Compound	Symmetry	Functional	Result
tetragonal Zr$_{2}$Ta$_{2}$Ru	I4/mmm	r2SCAN meta-GGA	interband ε2 (3 eV) 18; interband ε2 (5 eV) 12
CaCu9Zn2	I41/amd	r2SCAN meta-GGA	states at the Fermi level per eV per atom of its element (Ca 3d) 0.36; states at the Fermi level per eV per atom of its element (Cu 3d) 0.084; states at the Fermi level per eV per atom of its element (Zn 3d) 0.007